Computed values

wurtzite aluminum nitride (space group P6_3mc), gallium–yttrium defect pair (Ga_Al–Y_Al), charge +1, spin 1/2, about C1 symmetry, nucleus: Ga with 4 N at 1.90 to 1.97 Å, part of the defect, 1.97 Å from the atom with the most spin by hybrid DFT (HSE06) (remark: the isotropic part lacks core polarization) -> ⁶⁹Ga principal hyperfine coupling constant (smallest in magnitude) -90.0 MHz, middle principal value of A(⁶⁹Ga) by magnitude -97.0 MHz, gallium-69 hyperfine parameter along the principal axis of strongest coupling -98.9 MHz
low-cristobalite SiO2 (101) facet terminated by single silanols at 4.9/nm², W atom (in C10H24N3O3W; bonded to 3 N, and to O of the surface) of the adsorbed product of the step O-W(NtBu)2(NMe2)* + O3 → O-W(NtBu)2(NMeCH2-OOOH)* (earlier: W(NtBu)2(NMe2)2 binds at O-H and loses NMe2 as HNMe2), surface coverage 0.61 nm⁻² by r2SCAN ΔSCF on r2SCAN+rVV10 geometries (remark: not checked against measurements; the product may have lower forms; less sure for a transition metal in a compound) -> core-level W 4f7/2 binding-energy shift (relative to W bonded to 4 N in gaseous W(NtBu)2(NMe2)2) 1.17 eV, initial-state part of the W 4f7/2 shift (relative to W bonded to 4 N in gaseous W(NtBu)2(NMe2)2) 1.65 eV, final-state (screening) part of the W 4f7/2 shift (relative to W bonded to 4 N in gaseous W(NtBu)2(NMe2)2) -0.48 eV
lone Cl ad-atom directly on InP(110), with no layer in between by rev-vdW-DF2 (remark: not checked against measurements) -> adsorption energy relative to the free atom (negative = bound) -2.435 eV
monoclinic ZrO2 (space group P21/c), Au on Zr's site, charge +2, spin 1/2, about C1 symmetry, nucleus: O with 3 Zr at 2.07 to 2.13 Å, 2.66 Å from the atom with the most spin by hybrid DFT (HSE06) (remark: the sign means little, as η is near 1) -> eQV_zz/h at the ¹⁷O nucleus -0.56 MHz, quadrupolar asymmetry parameter ηQ 0.96
β-Si3N4 (space group P63/m), interstitial Ir, charge +1, spin 1, about S6 symmetry, nucleus: N with 3 Si at 1.73 to 1.74 Å, 3.29 Å from the atom with the most spin, mean of 6 alike by PBEsol on HSE06 geometries -> isotropic hyperfine parameter A_iso of ¹⁴N -0.33 MHz, axial part b of the ¹⁴N hyperfine interaction (A∥ = a_iso + 2b) 0.10 MHz, CQ(¹⁴N) -2.24 MHz, net spin within the atom's Voronoi cell -0.003 electrons
GaN (space group P63mc), interstitial N at the threading mixed (a+c) dislocation, Burgers vector 1/3⟨11-23⟩, line along [0001], glide plane (1-100), lowest core structure found, one defect per 10.4 Å of line by DFT (r2SCAN) -> separation between the most favourable binding site and the centre of the dislocation core in charge state +3 2.8 Å, ΔV/V (Voronoi) of its most favorable site in the clean core (q = +3) 8.0 %
amorphous In-Ga-Zn-O (In:Ga:Zn = 10:1:1), O atom (bonded to 3 In and 1 Zn; 3.61 Å from the defect) at interstitial H (charge -1; as a hydroxyl; nearest metals In at 2.6 Å, In at 2.6 Å, In at 2.8 Å, In at 2.9 Å and Zn at 2.9 Å) by LAK on r2SCAN geometries (remark: such values missed their lab check; a learned potential made the glass; metals trap two of the electrons, and in HSE06 such forms are almost never as stable as charge +1; includes a lasting rearrangement of the glass; the sign means little, as η is near 1) -> ¹⁷O NMR quadrupolar coupling parameter C_Q 1.60 MHz
ordered Hf0.5Zr0.5O2 (space group Pc), carbon–titanium defect pair (C_O–Ti_Hf), polar orthorhombic phase, Hf and Zr in alternate (001) planes, charge -1, spin 1/2, on the O site with 2 Hf and 1 Zr at a mean 2.11 Å, about C1 symmetry, nucleus: C with 1 Ti at 1.90 Å, 1 Hf at 2.25 Å and 1 Zr at 2.27 Å, part of the defect and with the most spin by r2SCAN on HSE06 geometries (remark: this charge is never the stable one; in a test radical the isotropic part was over 25% off the all-electron value) -> isotropic ¹³C hyperfine coupling constant 86.0 MHz, ¹³C anisotropic hyperfine parameter b (A∥ = a + 2b) 54.0 MHz
a single In adatom on bare NiAl(110) by r2SCAN+rVV10 -> adatom–Ni bond length (shortest) at the most stable site 2.70 Å, adatom z coordinate at its ground-state site, with the clean surface's topmost atom at z = 0 2.19 Å, Bader charge at the preferred adsorption site 0.30 e, Hirshfeld spin moment (absolute value) of the adsorbed atom at its global-minimum adsorption site 0.00 μ_B
rutile tin dioxide, aluminum–zinc defect pair (Al_Sn–Zn_Sn), charge -2, spin 1/2, about Cs symmetry, nucleus: Sn with 6 O at 1.99 to 2.12 Å, 3.67 Å from the atom with the most spin by hybrid DFT (HSE06) -> net spin within the atom's Voronoi cell 0.000 electrons
gaseous Er(C11H24N3)(C5H5)2 (C11H24N3 has SMILES CC(C)[N-]C(=NC(C)(C)C)NC(C)C), from the crystal with space group Pbca, 8 formula units per primitive cell by rev-vdW-DF2 -> permanent dipole moment 4.10 D, Er-N bond length (avg.) 2.292 Å, Er-C bond length (avg.) 2.641 Å
CoH(PF3) adsorbed on Co/Si-terminated CoSi2(110) by optB88-vdW//rev-vdW-DF2 (remark: the same calculation in rev-vdW-DF2 missed its lab check) -> formation energy relative to Co(s), HF(g), PH3(g) and H2(g) -3.38 eV
near-interfacial O_i defect in an a-ZrO2/a-SiO2 stack, 0.6 Å inside a-ZrO2 from interface 1, coordinated by 2 O (q = +2) or by 2 Si and 1 Zr (q = -2) by hybrid DFT (HSE06) (remark: one site in one model; includes a wider rearrangement of the stack; the defect moves or rebonds away from this site; not converged with the cell's size; an unsure charge correction; its depth differs with its charge; this method missed its lab check; includes rebonding) -> ΔQ (+1/-2) 31.5 amu^½ Å
amorphous InZnO_x (In/Zn = 1/3), O atom (neighbours Zn at 1.88 Å (which has 3 O), Zn at 1.95 Å (4 O), Zn at 1.99 Å (4 O), Zn at 2.00 Å (4 O); 3.8 Å from the defect) at an O vacancy with one H 3.4 Å away (charge -1; as H on metal; the missing O was bonded to 3 In and 1 Zn; the metals nearest to the vacant site are In at 1.7 Å, Zn at 2.0 Å, Zn at 2.2 Å, Zn at 2.7 Å and Zn at 3.0 Å) by DFT (r2SCAN) (remark: such values missed their lab check; a learned potential made the glass; it may ionize in a larger cell; metals trap two of the electrons, and in HSE06 such forms are almost never as stable as charge +1) -> ¹⁷O NMR quadrupolar coupling parameter C_Q 3.41 MHz, ηQ 0.15
the reaction Si2H6* + Br* → SiH3SiH2* + HBr* on Si-terminated HfSi(210) (axes b < c < a) by rev-vdW-DF2 (remark: this method missed its lab check; an adsorbate has partly split) -> ΔE‡ from the separately adsorbed reactants 1.71 eV
the aqueous conversion of [Cu(HO2)(H2O2)(O2)(H2O)] (square planar, triplet, ligand bound by 2 O and 1 OH, protonated at O ×2 and coordinated O) to [Cu(HO2)(H2O2)(O2)(H2O)] (square pyramidal, singlet, ligand bound by 3 O and 1 OH, protonated at O ×2 and coordinated O), ligand, in any protonation state: peroxide by LC-ωPBE-D3(BJ)/SMD//B3LYP-D4 with no outer waters (remark: not checked against measurements; a ligand is largely a radical, so the oxidation state is only formal) -> standard Gibbs energy change at 25 °C 39.1 kJ mol⁻¹
wurtzite zinc oxide (space group P6_3mc), aluminum–nitrogen defect pair (Al_Zn–N_O), most stable configuration of each charge state by hybrid DFT (HSE06) (remark: the pair may not be bound; not checked against measurements) -> min eig(Pij), elastic dipole tensor, q = +1, EF − E_VBM = 0 (positive for expansion) -3.5 eV, intermediate principal component of the defect elastic dipole in charge state +1, Fermi energy at the valence-band maximum, positive for a defect that expands the host 0.8 eV, largest principal value of the elastic dipole tensor in charge state +1 with the Fermi level at the VBM (positive for lattice expansion) 1.1 eV
bare Ir(111), O atom (bonded to C; O-C 1.14 Å; one of 2 alike) of intact adsorbed dicobalt hexacarbonyl tert-butylacetylene, coverage 0.63 per nm² by r2SCAN ΔSCF on r2SCAN+rVV10 geometries (remark: not checked against measurements; partly dissociated, with a bond stretched by over 18%; at best metastable, as a reacted form is lower; a charge-transfer final state, so the main line may lie higher) -> ΔEB(O 1s) + Φ(adsorbate-free surface), relative to gaseous Co2(CO)6(HC≡CtBu), O bonded to C -1.63 eV, final-state (screening) part of the O 1s shift (relative to O bonded to C in gaseous CCTBA, after adding the adsorbate-free surface's work function) -1.96 eV
FE Hf0.5Zr0.5O2(001) (Pca2_1) between Si-terminated CoSi2(001) plates with no voltage across them, 8 cation planes thick, ordered alloy, fluorite-type CoSi2 strained to fit the film, abrupt single-domain model, polarization counted from cubic fluorite, with 1 O added for each outermost cation at its top interface, polarized away from the top interface by PBEsol with a finer k-mesh on r2SCAN+rVV10 geometries (remark: the same calculation in HSE06 missed its lab check; the electrode is strained by up to 5.1%) -> electron barrier height for polarization directed away from the interface 1.24 eV, electron Schottky barrier height with polarization pointing toward the interface 1.28 eV, φBp at the interface where P points from the electrode into the film 2.78 eV, φBp at the interface where P points from the film into the electrode 2.73 eV
gas-phase abstraction Cu(P(CH3)3)(acac) + O → Cu(P(CH2)(CH3)2)(acac) + OH, acac: acetylacetonate by r2SCAN-D4//ωB97X-D3(BJ) (remark: the same calculation in ωB97M-V missed its lab check on transition metals' reaction enthalpies) -> 298 K reaction enthalpy -47.2 kJ mol⁻¹
amorphous HfF4, ligand transfer F* + Ga(CH3)3 → CH3* + GaF(CH3)2, which hands CH3 to a top Hf atom (originally bonded to 6 F), 1.39 nm² supercell by r2SCAN+rVV10 (remark: this method missed its lab check on barriers; a higher saddle may lie on the way; a more strongly bound state lies off this path; one site of one small amorphous model) -> effective barrier including desorption, defined as the largest rise from any state to a later state 1.95 eV
gaseous Zr(MeCp)Me(OMe), name: methoxo(methyl)(methylcyclopentadienyl)zirconium by binary-encounter-Bethe (BEB) theory on G0W0 levels//ωB97X-D3(BJ) (remark: not checked against measurements) -> electron-impact total ionization cross section (TICS) at 8 eV 0.513 Å², electron-impact total ionization cross section (TICS) at 10 eV 1.54 Å², electron-impact total ionization cross section (TICS) at 12 eV 3.17 Å², electron-impact total ionization cross section (TICS) at 15 eV 6.42 Å², electron-impact total ionization cross section (TICS) at 20 eV 12.7 Å², electron-impact total ionization cross section (TICS) at 30 eV 21.4 Å²
P-4m2 InAlP2 with 6.8×10²⁰ Mg atoms/cm³ occupying 6.25% of the Al positions, atomically ordered alloy, neutral dopants on a regular lattice, r2SCAN cell of the dopant-free crystal, SOC off by HSE06 on r2SCAN geometries (remark: not checked against measurements) -> rigid-band EV − EF of the undoped host at the same hole density 0.219 eV, N(EF) of the undoped host with rigid bands at the same hole concentration 6.5e+21 per eV per cm³
titanium disilicide (space group Cmcm), vacancy-mediated silicon self-diffusion, self-diffusion, lattice parameters a < c < b by optB86b-vdW on r2SCAN geometries (remark: not checked against measurements; activation energies built on it missed their lab check) -> migration energy in the (010) plane 0.71 eV, upper bound on the 3D migration barrier 1.65 eV
dissociation of adsorbed HCOOH into adsorbed HCOO and H on Rh(211) at an EtCp precoverage of 1.7 nm⁻², supercell area of 1.78 nm² by r2SCAN+rVV10//rev-vdW-DF2 (remark: the same calculation in rev-vdW-DF2 missed its lab check on clean surfaces' barriers; the slab's lower magnetic state isn't used) -> ETS − EIS, with the adsorbed reactant as initial state 0.25 eV, Ea,rev (from separately adsorbed products) 1.28 eV
reaction ScCp3* → Sc(cyclo[CCHCHCHCH])Cp2* + H* on Al/Sc-terminated Al3Sc(111) precovered with 3.4 C2H5 per nm², supercell area of 2.03 nm² by r2SCAN+rVV10//rev-vdW-DF2 (remark: the same calculation in rev-vdW-DF2 missed its lab check on clean surfaces' barriers; the surface itself rearranges; the layer rearranges into a higher form than its reference, and a lower one may exist) -> ΔETS relative to the clean surface (gas-phase reference for both) 0.53 eV
Cl/Mo(100) at a coverage of 2.5 atoms/nm², recoil ejection of Cl from the surface, outermost Cl atom with 2 Cl-Mo bonds to the surface, recoil along the outward surface normal, 0.79 nm² cell, 0 K by r2SCAN+rVV10 on r2SCAN geometries (remark: the same calculation in r2SCAN missed its lab check on differences between elements' cohesive energies) -> energy cost of removing a neutral chlorine atom with all atomic positions fixed 4.84 eV
bare (0001)-oriented cobalt surface, W atom (bonded to 6 C, and to 2 Co of the surface) of intact adsorbed W(CO)6, surface coverage 1.19 nm⁻² by r2SCAN on r2SCAN+rVV10 geometries (remark: at best metastable, as a reacted form is lower) -> ground-state Bader charge of W 1.44 e, net Bader charge of the core-ionized tungsten atom, core-hole charge included 1.10 e, ΔN_Bader of the adsorbate (core-hole state minus ground state, overestimates charge transfer) 0.97
bare In0.5Ga0.5As(110), N atom (bonded to 2 C, and to Ga of the surface) of intact adsorbed pyridine, coverage 0.69 per nm² by PBEsol ΔSCF on r2SCAN+rVV10 geometries (remark: not checked against measurements; the alloy is an ordered stand-in; less sure, as electrons probably drifted into a level that the hole pulls down) -> N 1s chemical shift relative to N bonded to 2 C in gas-phase C5H5N 0.04 eV
a single Rh adatom at an A step (with a square microfacet) of Hf(0001) by transition-state theory on RPBE with PBEsol's prefactor (remark: the same calculation in r2SCAN+rVV10 missed its lab check on barriers; the slab's magnetism may be an artefact; the prefactor is assumed, and may be tenfold off) -> rate constant k(25 °C) per path for descent of the step by the exchange mechanism 0.00067 s⁻¹, rate constant k(100 °C) per path for descent of the step by the exchange mechanism 0.95 s⁻¹, rate constant k(250 °C) per path for descent of the step by the exchange mechanism 3700 s⁻¹, rate constant k(400 °C) per path for descent of the step by the exchange mechanism 360000 s⁻¹
4H-silicon carbide (space group P6_3mc), beryllium–titanium defect pair (Be_Si–Ti_Si), 4H polytype, charge -1, spin 1/2, on the hexagonal site of Si and the quasi-cubic site of Si, about C1 symmetry, nucleus: Be with 3 C at 1.82 to 1.84 Å, part of the defect, 2.25 Å from the atom with the most spin by hybrid DFT (HSE06) -> ⁹Be hyperfine eigenvalue with the smallest magnitude 0.47 MHz, intermediate-magnitude principal ⁹Be hyperfine value 4.96 MHz, largest-magnitude principal ⁹Be hyperfine value 5.09 MHz
Al-vacancy defect near the interface of pseudomorphically strained Al0.5Ga0.5N on GaN(0001), 1.0 Å from interface 2 into the Al0.5Ga0.5N facing the N-polar (000-1) face of GaN, bonded to 4 N by TASK (remark: one site in one model; a metastable level in HSE06; the defect moves or rebonds away from this site; not converged with the cell's size; the same calculation in HSE06 missed its lab check) -> (+3/+2) charge transition level above the VBM of GaN 0.45 eV